Calculated properties

LDA run on monoclinic W3Mo5 [C2] finished: DOS within ~0.2 eV of EF = 0.589 states/eV per atom
GGA-PBEsol run on orthorhombic Ta2CSi [Pmmn], at a pressure of 3 GPa finished: DOS within ~0.2 eV of EF = 0.540 states/eV per atom
WC run on FeB-type LaCu (remark: doubtful) finished: DOS within ~0.2 eV of EF = 0.701 states/eV per atom
GGA-PBEsol run on HfZr3C4 [Pm-3m], -1% uniaxial strain along [111] finished: DOS within ~0.2 eV of EF = 0.132 states/eV per atom, E_strain = 1.654 meV per atom, axial stress under uniaxial loading (tensile positive) = -3.948 GPa
GGA-PBEsol run on orthorhombic AuNi2Sn [Ama2] finished: DOS within ~0.2 eV of EF = 0.652 states/eV per atom
GGA-PBE run on rhombohedral LaRuFe2O6 [R3] (remark: doubtful) finished: DOS within ~0.2 eV of EF = 0.523 states/eV per atom, spin polarization near the Fermi level = -87.99 %, largest local spin magnetic moment μ_spin = 3.378 μB
r²SCAN run on trigonal Ta2B (ditantalum boride) [P-3m1] finished: DOS within ~0.2 eV of EF = 0.662 states/eV per atom, mean Fermi speed = 4.237 10⁵ m/s
GGA-PBE run on tetragonal Pt5InAs [P4/mmm] finished: DOS within ~0.2 eV of EF = 0.171 states/eV per atom
PW91 run on orthorhombic ScNbMo2Fe2 [Imm2], -0.5% uniaxial deformation along [010] finished: DOS within ~0.2 eV of EF = 1.121 states/eV per atom, E_strain = 0.307 meV per atom, axial stress under uniaxial loading (tensile positive) = -1.134 GPa
GGA-PBEsol run on cubic Cr3GaN [Pm-3m], lattice fixed to that of Co3GaN finished: DOS within ~0.2 eV of EF = 0.909 states/eV per atom, largest local spin magnetic moment μ_spin = 0.000 μB
GGA-PBEsol run on cubic Laves phase LuAl2, (001)-plane biaxial strain: +0.75% finished: DOS within ~0.2 eV of EF = 0.591 states/eV per atom
LDA run on orthorhombic HfSi3C2Ge2 [Amm2], at a pressure of 10 GPa finished: DOS within ~0.2 eV of EF = 0.188 states/eV per atom
GGA-PBEsol run on L12 Pd3Fe finished: DOS within ~0.2 eV of EF = 0.860 states/eV per atom, mean Fermi speed = 2.772 10⁵ m/s, spin polarization near the Fermi level = -47.63 %, largest local spin magnetic moment μ_spin = 3.240 μB [measured: ordered moment = 2.86 μB (Cu3Au type, for Fe)]
revPBE run on cubic LaFeSe3 [Pm-3m] finished: DOS within ~0.2 eV of EF = 0.957 states/eV per atom, spin polarization near the Fermi level = -70.13 %, largest local spin magnetic moment μ_spin = 2.558 μB
GGA-PBEsol run on hexagonal RbC8 (rubidium graphite) [P6/mmm], (0001)-plane biaxial strain: +1% finished: DOS within ~0.2 eV of EF = 0.235 states/eV per atom, mean in-plane normal stress in the tension-positive convention = 6.325 GPa
GGA-PBEsol run on hexagonal LaAg2 [P6/mmm] finished: DOS within ~0.2 eV of EF = 0.887 states/eV per atom, mean Fermi speed = 4.180 10⁵ m/s
LDA run on Sn5Ge3 [Cm], +1% uniaxial strain along [010] finished: DOS within ~0.2 eV of EF = 0.086 states/eV per atom
LDA run on FeF2 [P42/mnm], -1% uniaxial strain along [110] (remark: not the ground state) finished: DOS within ~0.2 eV of EF = 0.632 states/eV per atom, spin polarization near the Fermi level = -100 %, largest local spin magnetic moment μ_spin = 3.795 μB [measured: unstrained FeF2 (P42/mnm): ordered moment = 4 μB (for Fe, 23 K)]
LAK run on tetragonal TaPtGe [P4/nmm], at a pressure of 6 GPa finished: DOS within ~0.2 eV of EF = 0.632 states/eV per atom
GGA-PBEsol run on LaAu3GaAl [P2/m] finished: DOS within ~0.2 eV of EF = 0.446 states/eV per atom
GGA-PBEsol run on cubic Ti4C3N [Pm-3m], (001)-plane biaxial strain: +0.8% finished: DOS within ~0.2 eV of EF = 0.225 states/eV per atom, E_strain = 2.368 meV per atom, mean in-plane normal stress in the tension-positive convention = 4.921 GPa
rev-vdW-DF2 run on C40 vanadium disilicide, under uniaxial strain of -4.5% in the [11-20] direction, other dimensions fixed finished: DOS within ~0.2 eV of EF = 0.579 states/eV per atom
GGA-PBE run on tetragonal BaReSbBi [I4/mmm] (remark: doubtful) finished: DOS within ~0.2 eV of EF = 0.661 states/eV per atom
GGA-PBE run on Ru5Pt3 [Pmm2], -1% uniaxial strain along [100] finished: DOS within ~0.2 eV of EF = 1.201 states/eV per atom, E_strain = 1.648 meV per atom, axial stress under uniaxial loading (tensile positive) = -3.722 GPa
r2SCAN+rVV10 run on hexagonal In2SbF [P-6m2] (remark: doubtful) finished: DOS within ~0.2 eV of EF = 0.417 states/eV per atom
LDA run on rhombohedral HfZrCN [R3m] finished: DOS within ~0.2 eV of EF = 0.241 states/eV per atom, mean Fermi speed = 8.532 10⁵ m/s
PBE+SOC run on tetragonal WGe2 (tungsten digermanide) [I4/mmm] finished: DOS within ~0.2 eV of EF = 0.278 states/eV per atom, mean Fermi speed = 4.486 10⁵ m/s
GGA-PBEsol run on orthorhombic AuPb4 [Ccce], under +4.5% shear between [100] and [001] finished: DOS within ~0.2 eV of EF = 0.496 states/eV per atom, τ_shear = 0.697 GPa
r²SCAN run on tetragonal HfTiN2 [P4/mmm], under +3.6% shear between [100] and [001] finished: DOS within ~0.2 eV of EF = 0.395 states/eV per atom, mean Fermi speed = 7.556 10⁵ m/s, E_strain = 6.144 meV per atom, τ_shear = 5.329 GPa
r²SCAN run on orthorhombic NbW [Cmmm] finished: DOS within ~0.2 eV of EF = 0.644 states/eV per atom, mean Fermi speed = 7.269 10⁵ m/s
GGA-PBEsol run on HfZr2Nb2N5 [I4mm], at 5 GPa finished: DOS within ~0.2 eV of EF = 0.336 states/eV per atom
GGA-PBEsol run on tetragonal ScNiO3 [P4mm], lattice fixed to that of ScFeO3 (remark: doubtful) finished: DOS within ~0.2 eV of EF = 0.366 states/eV per atom, spin polarization near the Fermi level = -20.85 %